{"compound": "hexagonal aluminum boride AlB₂", "space_group": "P6/mmm, hexagonal", "method": "r2SCAN", "formation energy [eV/atom]": -0.04, "experimental value": "formation enthalpy -66.94 kJ/mol (298 K)"}